Calculated properties

crystal  space group  system  theory  remark  ⁷³Ge isotropic HF parameter a [MHz]  b(⁷³Ge) (hyperfine tensor with A∥ = a + 2b) [MHz]
diamond-cubic Ge  Fd-3m  As on Ge's site next to a vacancy of Ge, at the measured lattice, charge 0, spin 1/2, about Cs symmetry, nucleus: Ge with 4 Ge at 2.44 to 2.48 Å, 2.48 Å from the atom with the most spin, mean of 2 alike  PBEsol on HSE06 geometries  probably depends on the cell's size; sensitive to the k-mesh; rough, as it's sensitive to the k-mesh; the isotropic part lacks core polarization  -7.93  -1.83